Computed values

| formula | symmetry | system | functional | result |
|---|---|---|---|---|
| orthorhombic Cu3 Ta1 Ti2 | #65 | - | DFT-PBEsol | enthalpy of formation -0.01 eV/atom |
| tetragonal As1 Fe2 Mn4 Pb1 | #115 | - | PBEsol+DMFT | long-time d-shell moment in the paramagnet (maximum over sites) 3.111 μB; instantaneous d-shell moment (maximum over sites) 3.350 μB |
| rock-salt YN | #225 | -0.8% (110) biaxial strain | DFT (LDA) | lowest q = 0 optical phonon frequency ν_opt (minus sign if imaginary) 180.7 cm⁻¹ |
| Ru4CoPtAl6 | P4/mmm | -0.5% biaxial strain in the (001) plane | DFT-PBEsol | average DOS within approximately ±0.4 eV of the Fermi level 0.597 states/eV per atom; strain energy E_s 0.719 meV atom⁻¹; average in-plane stress (tensile positive) -1.774 GPa |